According to DFT-r2SCAN, Sr3Au2Sn (101) in P4/mmm, No. 123 (3.6 Å slab) (remark: doubtful) has a density of states within about 0.2 eV of the Fermi level of 0.685 states/eV per atom. At the DFT-HSE06 level, Au5Cu4Ge (101) in P4/mmm, No. 123 (6.1 Å slab) shows a work function of 4.51 eV. According to SG4, an As-on-P substitution (As(P)) in Ag3PO4 in R3c, No. 161 (sublattice concentration 1/8) (remark: doubtful: it includes the strain energy of another functional's geometry) has a substitution energy of 3.77 eV. According to DFT-PBEsol, a (001)-oriented film of ZrWSi (thickness t ≈ 8 Å (ordered-cell indices), Ti substitution at the outermost Zr sites) has a mean distance to the nearest neighbour of 2.563 Å, a height between the outermost atoms of 6.347 Å and a distance from a replaced site to the nearest atom of the rest of the film of 2.612 Å.